Calculated properties

InSb (space group F-43m) doped with 2.3×10²⁰ cm⁻³ Si occupying 1.56% of the Sb sublattice, periodic array of neutral dopants, at the undoped r2SCAN+rVV10 lattice, no spin-orbit coupling; LAK on r2SCAN geometries (remark: the same calculation in HSE06 missed its lab check); calculated E<sub>g</sub>(charged) − E<sub>g</sub>(neutral) for the undoped host with as many holes in jellium: -0.001 eV; absorption-edge blueshift for the pristine host with as many holes and a uniform compensating background: 0.268 eV; optical mass of the pristine host at the same hole density with compensating jellium: 0.371 m0; ħω_p (unscreened, undoped host with jellium background, equal hole density): 0.915 eV
reaction CH3OH* → CH3* + OH* on Rh(211) precovered with 1.7 hfac per nm², 1.78 nm² cell, hfac: hexafluoroacetylacetonate; harmonic transition-state theory on r2SCAN+rVV10//rev-vdW-DF2 (remark: the same calculation in rev-vdW-DF2 missed its lab check on clean surfaces' barriers; the layer has a lower arrangement that the search missed; the search may have missed a lower arrangement of the layer; the slab's lower magnetic state isn't used); log10 of the forward rate constant in s⁻¹ at 200 °C: -2.0; log10 of the forward rate constant in s⁻¹ at 300 °C: 0.7; log10 of the forward rate constant in s⁻¹ at 400 °C: 2.6; common logarithm of the rate constant of the back reaction in s⁻¹ per site, at 300 °C and unit coverages: -6.4
MgO in Fm-3m, substitutional manganese impurity at the magnesium site (MnMg), net spin 4 μB at charge +1 and 5 μB at charge 0; HISS; mass-weighted structural difference ΔQ = (Σ m<sub>i</sub> ΔR_i²)^½ between charge states +1 and 0: 1.69 amu^½ Å; maximum atomic displacement between charge states +1 and 0: 0.19 Å
gas-phase ligand-exchange reaction TaH(CH<sub>3</sub>)<sub>3</sub>Cl + SiH<sub>4</sub> → TaH<sub>2</sub>(CH<sub>3</sub>)<sub>3</sub> + SiH<sub>3</sub>Cl; PW6B95-D3(BJ)//ωB97X-D3(BJ) (remark: not checked against measurements; the saddle lies below the separated products); ΔH‡ (298 K, singlet path, vs. separated reactants): 76.7 kJ mol⁻¹
clean rutile TiO<sub>2</sub>(110) surface, etch step *TiF + HF(g) → *TiF-F + H (on 1 O) (HF splitting its H-F bond; once the site has reacted with 1 HF), 1.15 nm² cell; transition-state theory on HSE06-D3(BJ)//r2SCAN+rVV10 (remark: not checked against measurements; a higher saddle may lie on the way; sensitive to the slab's thickness); log10(rate/s⁻¹) per free site, from the gas at 1 Torr and 250 °C: 1.1; log10(rate/s⁻¹) per free site, from the gas at 1 Torr and 600 °C: 1.7; log10 of the unimolecular rate constant in s⁻¹ at 25 °C, adsorbed state to transition state: -2.5; log10 of the unimolecular rate constant in s⁻¹ at 250 °C, adsorbed state to transition state: 4.3; log10 of the unimolecular rate constant in s⁻¹ at 600 °C, adsorbed state to transition state: 7.9
on Ru(10-15), the step Ru(cyclo-C(CH<sub>2</sub>CH<sub>3</sub>)CCHCHCH)(a) → Ru(a) + cyclo-C(CH<sub>2</sub>CH<sub>3</sub>)CCHCHCH(a); harmonic transition-state theory on RPBE//rev-vdW-DF2 (remark: an adsorbate's ring lies on the surface, and has nearly left its metal; no saddle, and the path may rise further); log10 of the forward rate constant in s⁻¹ at 200 °C: 7.5; log10 of the forward rate constant in s⁻¹ at 300 °C: 8.5; log10 of the forward rate constant in s⁻¹ at 400 °C: 9.2
SiO<sub>2</sub> layer on Si(001) (model no. 2), Si dangling bond (backed by three Si, a centre of the Pb family) with added H near the interface, 1.1 Å into the Si from interface 1; HSE06 (remark: one site in one model; a lower structure may be missing; this method missed its lab check); passivation reaction energy ΔE<sub>r</sub> (products minus reactants, H<sub>2</sub> molecules as the atom reservoir, E<sub>F</sub> at mid-gap of Si): -1.08 eV
α-quartz GeO<sub>2</sub>, defect pair of a substitutional aluminum impurity at the germanium site and a substitutional nitrogen impurity at the oxygen site (AlGe–NO), in its lowest form at each charge; r²SCAN (remark: the supercell may bias an open shell's anisotropy; not checked against measurements); lowest eigenvalue of the elastic dipole tensor in charge state 0 (positive for lattice expansion): 0.3 eV; second-largest principal component of the elastic dipole tensor for charge state 0 (positive if the defect expands the lattice): 1.5 eV; largest principal value of the elastic dipole tensor in charge state 0 (positive for lattice expansion): 4.1 eV
sinoite (N<sub>2</sub>OSi<sub>2</sub>), substitutional fluorine impurity at the nitrogen site (FN); HSE06; fluorine displacement from the lattice site in the 0 charge state: 1.26 Å
H interstitial in amorphous In-Ga-Zn-O (In:Ga:Zn = 1:3:6), 154-atom sample no. 1; HSE06 (remark: a learned potential made the glass; the activation energy is too high, to judge by measurements); minimax barrier for long-range diffusion starting at the lowest-energy site, charge state +1: 1.23 eV
amorphous Ga-Zn-O with Ga:Zn = 2:1, O atom (of a hydroxyl; neighbours Ga at 1.93 Å (which has 4 O), Ga at 2.15 Å (6 O); H at 0.966 Å; 0.97 Å from the defect) at interstitial H (charge -1; as a hydroxyl; nearest metals Ga at 2.5 Å, Ga at 2.7 Å, Ga at 3.1 Å, Ga at 3.3 Å and Ga at 3.3 Å); HSE06 on r2SCAN geometries (remark: such values missed their lab check; a learned potential made the glass; metals trap two of the electrons; includes a lasting rearrangement of the glass; the sign means little, as η is near 1); NQCC C_Q for ¹⁷O: -6.83 MHz; EFG asymmetry parameter η: 0.90
amorphous In-Ga-Zn oxide (In:Ga:Zn = 10:1:1), Ga atom (bonded to 4 O; 3.20 Å from the defect) at interstitial H (charge -1; as a hydroxyl; nearest metals In at 2.7 Å, In at 2.8 Å, In at 2.8 Å, In at 3.0 Å and In at 3.0 Å); r²SCAN (remark: such values missed their lab check; a learned potential made the glass; metals trap two of the electrons, and in HSE06 such forms are almost never as stable as charge +1; includes a lasting rearrangement of the glass; the sign means little, as η is near 1); ⁷¹Ga C_Q: -14.9 MHz; EFG asymmetry parameter η: 0.98
amorphous In-Ga-O with In:Ga = 3:1, O atom (neighbours Ga at 1.98 Å (which has 4 O), In at 2.15 Å (5 O), In at 2.22 Å (5 O), In at 2.27 Å (5 O); 2.7 Å from the defect) at an O vacancy (charge 0; the missing O was bonded to 4 In; nearest metals In at 1.5 Å, In at 2.2 Å, In at 2.2 Å, In at 2.5 Å and In at 3.7 Å); LAK with a full core hole on r2SCAN geometries (remark: such values missed their lab check; a learned potential made the glass); O K-edge absorption onset shift relative to the same atom without the defect: -0.67 eV; O K-edge NEXAFS centroid shift referenced to the same atom without the defect: -0.04 eV
TiSi<sub>2</sub>(131) surface step Ti(CH<sub>3</sub>)<sub>2</sub>(ad) → Ti(CH<sub>2</sub>)(CH<sub>3</sub>)(ad) + H(ad) (Strukturbericht C54, Si/Ti-terminated, cell edges a < b < c); harmonic transition-state theory on optB88-vdW//rev-vdW-DF2 (remark: the same calculation in rev-vdW-DF2 missed its lab check on barriers; the barrier may be too low, as DFT didn't follow the whole path); log10 of the forward rate constant in s⁻¹ at 200 °C: 3.0; log10 of the forward rate constant in s⁻¹ at 300 °C: 4.7; log10 of the forward rate constant in s⁻¹ at 400 °C: 5.9; common logarithm of the rate constant of the back reaction in s⁻¹ per site, at 300 °C and unit coverages: 8.4
orthorhombic (Pca2_1) HfO<sub>2</sub>(001) ferroelectric capacitor with Ti-terminated TiN(111) electrodes at zero bias, 8 cation planes thick, rock-salt TiN strained to fit the film, abrupt single-domain model, polarization counted from cubic fluorite, with 1/2 O removed for each outermost cation at its top interface, at the top electrode; LDA on r2SCAN+rVV10 geometries (remark: the same calculation in r2SCAN+rVV10 missed its lab check; electrons in the film probably pin an interface's barrier; includes any change in the interface's bonding); n-type SBH difference between polarization states (away from minus toward the electrode): 0.62 eV
zinc-blende ZnS in F-43m, Nb on Zn's site; HSE06; emission bandwidth at 300 K for electron capture by a center of charge +2: 0.35 eV